Simulation summary

According to GGA-PBEsol, AlInB2N4 (Pm) has a static dielectric constant of 14.1. At the DFT-LDA level, Mg3RuGa3Ge2 (P-62m) shows a density of states within about 0.2 eV of the Fermi level of 0.266 states/eV per atom. At the r²SCAN level, CuPt-ordered GaAs0.5Sb0.5 (R3m) shows a lattice constant a of 4.178 Å, a lattice constant c of 20.48 Å, a density of 5.410 g/cm³, a mean distance to the nearest neighbour of 2.508 Å, a shortest distance from As to its first shell of neighbours of 2.454 Å and a longest distance from As to its first shell of neighbours of 2.529 Å. At the TASK level, KLiS (P-6m2) (remark: doubtful) shows a hole mass (harmonic mean over directions) of 1.322 m_e. According to PET-OMAD-S (machine-learned potential), GeSb (germanium antimonide) (Fm-3m) has a volume of 23.5 Å³ per atom. At the r²SCAN level, Nb4Rh (R-3m) shows a volume of 17.1 Å³ per atom. At the HSE level, InCoBa2 (R3m) shows a lowest optical phonon at the zone centre (negative if imaginary) of 32.87 cm⁻¹. According to OFR2, TlGeSbBr6 (P312) has a hole mass (harmonic mean over directions) of 0.521 m_e.